Simulation summary

With DFT-r2SCAN, we obtain for intermetallic AuHgIn (#166) a plasma frequency anisotropy ω<sub>p</sub>,mid/ω<sub>p</sub>,max along the principal axes of 1, a total solar absorptance of a smooth, flat surface of 19 %, a luminous transmittance in daylight (10 nm film) of 19 %, a plasmonic FOM (−Re ε/Im ε) at 350 nm of 2.49, a power reflection coefficient at 350 nm of 78 % and a polarised reflectance contrast ΔR at 350 nm of 2 points.

Calculations on the terbium thorium carbide Tb<sub>3</sub>ThC<sub>2</sub> (#166) with DFT-r2SCAN yield a plasma frequency anisotropy ω<sub>p</sub>,mid/ω<sub>p</sub>,max along the principal axes of 1, a total solar absorptance of a smooth, flat surface of 50 %, a luminous transmittance in daylight (10 nm film) of 39 %, a plasmonic FOM (−Re ε/Im ε) at 633 nm of 0.00, a power reflection coefficient at 633 nm of 42 % and a polarised reflectance contrast ΔR at 633 nm of 11 points.